## tantalum disilicide (#180), Si-site Se at a (0001) planar stacking fault (SF), one half-crystal displaced by 1/6[2$\bar{1}$$\bar{1}$0] relative to the other
r2SCAN results
Bader charge of Se (on the site nearest the fault plane): -0.90 e
distance from Se to its nearest atom (on the site nearest the fault plane): 2.6 Å
Bader charge of Se (far from the fault): -0.90 e
distance from Se to its nearest atom (far from the fault): 2.598 Å
relaxation volume (far from the fault): 3.3 Å³

## AlN (P63mc), Se on N's site at the I2 stacking fault on (0001), charge +1
r2SCAN results
Bader charge of Se (on the site nearest the fault plane): -1.68 e
distance from Se to its nearest atom (on the site nearest the fault plane): 2.276 Å
Bader charge of Se (far from the fault): -1.69 e
distance from Se to its nearest atom (far from the fault): 2.276 Å